compound, case, functional, remark, result
two-atom system of uncharged Se and Re in free space, "lowest electronic state located, positive if the negative end points away from Re", scalar-relativistic r2SCAN, -, electric dipole moment at an internuclear distance of 0.35 Å 0.32 D; electric dipole moment at an internuclear distance of 0.4 Å -0.86 D; electric dipole moment at an internuclear distance of 0.45 Å -0.86 D; electric dipole moment at an internuclear distance of 0.5 Å -3.59 D; electric dipole moment at an internuclear distance of 0.6 Å -3.85 D; electric dipole moment at an internuclear distance of 0.7 Å -3.31 D
an isolated pair of neutral C and K atoms, "lowest electronic state found, positive if the K end is positive", scalar-relativistic r2SCAN, -, electric dipole moment at an internuclear distance of 0.35 Å 0.61 D; electric dipole moment at an internuclear distance of 0.4 Å 0.10 D; electric dipole moment at an internuclear distance of 0.45 Å -0.74 D; electric dipole moment at an internuclear distance of 0.5 Å -1.78 D; electric dipole moment at an internuclear distance of 0.6 Å 0.44 D; electric dipole moment at an internuclear distance of 0.7 Å 0.84 D
gaseous MoO(CH3O)Cl2, -, ωB97X-D3(BJ), -, μ 3.70 D
gaseous Hf(MeCp)F3, -, PBE0-D3(BJ), -, "μ 3.57 D; HOMO energy level -7.58 eV; calculated ε_LUMO − ε_HOMO 6.95 eV; ZPE 309.6 kJ mol⁻¹; molar entropy under standard conditions of pressure, 298 K 448 J/(mol K); calculated harmonic wavenumber of the strongest IR absorption band 620 cm^-1"
gaseous SnClI2, name: chlorodiiodotin, ωB97M-V without VV10//ωB97X-D3(BJ), -, dipole moment μ 1.64 D
two-atom system of uncharged Be and Ar in free space, "lowest electronic state located, positive if the negative end points away from Ar", scalar-relativistic r2SCAN, -, electric dipole moment at an internuclear distance of 1.3 Å 5.93 D; electric dipole moment at an internuclear distance of 1.4 Å 5.96 D; electric dipole moment at an internuclear distance of 1.5 Å 5.90 D; electric dipole moment at an internuclear distance of 1.6 Å 5.74 D; electric dipole moment at an internuclear distance of 1.8 Å 5.09 D; electric dipole moment at an internuclear distance of 2 Å 4.17 D
gaseous Ti(NMe2)4(OMe2), -, PBE0-D3(BJ), -, "μ 1.08 D; HOMO energy level -5.81 eV; calculated ε_LUMO − ε_HOMO 5.32 eV; ZPE 1069.0 kJ mol⁻¹; molar entropy under standard conditions of pressure, 298 K 729 J/(mol K); calculated harmonic wavenumber of the strongest IR absorption band 991 cm^-1"
two-atom system of uncharged O and La in free space, "lowest electronic state located, positive if the negative end points away from La", scalar-relativistic r2SCAN, -, electric dipole moment at an internuclear distance of 0.2 Å 3.02 D; electric dipole moment at an internuclear distance of 0.25 Å 2.06 D; electric dipole moment at an internuclear distance of 0.3 Å 3.63 D; electric dipole moment at an internuclear distance of 0.4 Å -0.48 D; electric dipole moment at an internuclear distance of 0.45 Å -0.12 D; electric dipole moment at an internuclear distance of 0.5 Å 0.43 D
gaseous CuH, -, PBE0-D3(BJ), -, "μ 2.61 D; HOMO energy level -6.66 eV; calculated ε_LUMO − ε_HOMO 4.70 eV; ZPE 11.7 kJ mol⁻¹; molar entropy under standard conditions of pressure, 298 K 196 J/(mol K); calculated harmonic wavenumber of the strongest IR absorption band 1954 cm^-1"
gaseous SiOFBr, name: bromofluorooxosilicon, ωB97M-V without VV10//ωB97X-D3(BJ), -, dipole moment μ 3.19 D
gaseous ScCl, name: scandium monochloride, ωB97M-V without VV10//ωB97X-D3(BJ), a ground state's spin is unsure; spin-contaminated, dipole moment μ 3.58 D
gaseous InCl3(OMe2), name: trichloro(dimethyl ether)indium, ωB97M-V without VV10//ωB97X-D3(BJ), -, dipole moment μ 5.29 D